Simulation summary

| compound | symmetry | case | functional | remark | result |
|---|---|---|---|---|---|
| Ca1 F6 Ga1 Li1 | P312 | neutral Oᵢ, 27-atom cell, chemical potentials of the pure elements | vdW-DF-cx | doubtful: it includes the strain energy of another functional's geometry | E_f 2.21 eV |
| O6 Ru2 Sr1 | P-31m | - | AM05 | - | computed electronic gap between occupied and empty levels 0.000 eV |
| chalcopyrite CuAlSe₂ | - | Nb_Cu, 1 out of 10 | LDA | - | total spin magnetic moment of the cell 3.926 μB; maximum local spin moment 1.927 μB |
| Cu1 Hf1 In1 Pt1 | F-43m | neutral V_Hf, 32-atom cell, chemical potentials of the pure elements | BEEF-vdW | doubtful: it includes the strain energy of another functional's geometry | E_f 1.55 eV |
| Br2 In1 | Pnna | Pb_In (4-fold site), 1 out of 16 | PBEsol | - | substitution energy 1.12 eV |
| Ba8 Cu1 Pd3 | R-3m | neutral V_Ba (next to 3 Pd), 24-atom cell, chemical potentials of the pure elements | r2SCAN+D3(BJ)-ATM+SOC | doubtful: it includes the strain energy of another functional's geometry | E_f 2.19 eV |
| Hf8TeSeS2 | Imm2 | - | r2SCAN | - | DOS near E_F (about ±0.4 eV) 0.406 states/eV per atom; Hf₄SeS–Hf₄TeS mixing energy (P-6m2 endmembers as reference) 13.35 meV per atom |
| V3Mo2Rh | P4/mmm | (110) surface, 8.6 Å film | HSE06 | - | DOS near E_F (about ±0.2 eV) 0.793 states/eV per atom |